First-principles data

When Pb substituting for Sn in Ti3Sn (Pm-3m) (1 in 8) is calculated with rMS-RPBEl, the density of states within about 0.4 eV of the Fermi level is 1.396 states/eV per atom.
When ScCo4Sb2 (P42/mnm) is calculated with optPBE-vdW, the density of states within about 0.4 eV of the Fermi level is 1.237 states/eV per atom, the spin polarisation near the Fermi level is -40.73 % and the largest spin moment on one atom is 0.988 μB.
When A15 Cr3Ir is calculated with r²SCAN, the density of states within about 0.4 eV of the Fermi level is 1.304 states/eV per atom.
When the point defect N(H) in CeIrAlH2 (No. 194) (1/12 substitution) is calculated with PBEsol, the density of states within about 0.4 eV of the Fermi level is 1.529 states/eV per atom, the spin polarisation near the Fermi level is 27.02 % and the largest spin moment on one atom is 0.313 μB.
We ran r²SCAN on the neutral point defect B(i) in Fe4GaGe3 (No. 146) (periodic cell with 32 atoms) and found that its density of states within about 0.4 eV of the Fermi level is 0.547 states/eV per atom, its spin polarisation near the Fermi level is -35.84 %, its net spin moment of the cell is 30.31 μB and its largest spin moment on one atom is 2.333 μB.
We ran r²SCAN on Ge substituting for Si in La3FeAl3Si2 (P31m) (1 in 6) and found that its density of states within about 0.4 eV of the Fermi level is 0.508 states/eV per atom.
We ran HSE06 on the point defect Al(Ge) (next to 8 Pd and 1 Zr) in ZrPd3Ge2 (No. 26) (1/8 substitution) and found that its density of states within about 0.4 eV of the Fermi level is 0.387 states/eV per atom.
We ran PBEsol on tetragonal perovskite SrNbO3 (No. 140) and found that its density of states within about 0.4 eV of the Fermi level is 0.249 states/eV per atom.
We ran PBEsol on the neutral point defect V(Rh) in NbRh2Zn (No. 139) (periodic cell with 32 atoms) and found that its density of states within about 0.4 eV of the Fermi level is 0.468 states/eV per atom.
We ran PBEsol on the point defect Ti(Sc) in ScNi2Ga (No. 225) (1/8 substitution) and found that its density of states within about 0.4 eV of the Fermi level is 0.654 states/eV per atom.
When Ba substituting for La in LaIn2Sn (P4/mmm) (1 in 8) is calculated with HSE06, the density of states within about 0.4 eV of the Fermi level is 0.428 states/eV per atom.
When La7Pt28Al19Sn2 (No. 2) (dopant pair: middle) is calculated with optB88-vdW, the density of states within about 0.4 eV of the Fermi level is 0.310 states/eV per atom.
When the neutral point defect V(Mg) (site 5 of 5) in Mg14GaSn (No. 123) (periodic cell with 32 atoms) is calculated with PBEsol, the density of states within about 0.4 eV of the Fermi level is 0.415 states/eV per atom.
When the point defect Cd(Au) in BaAu2Sn (No. 166) (1/16 substitution) is calculated with PBEsol, the density of states within about 0.4 eV of the Fermi level is 0.451 states/eV per atom.
We ran WC on HfNbO4 (No. 113) and found that its density of states within about 0.4 eV of the Fermi level is 0.567 states/eV per atom.
When a neutral Sb-on-As antisite in In3As2Sb (P-3m1) (24-atom cell) is calculated with r²SCAN, the density of states within about 0.4 eV of the Fermi level is 0.458 states/eV per atom.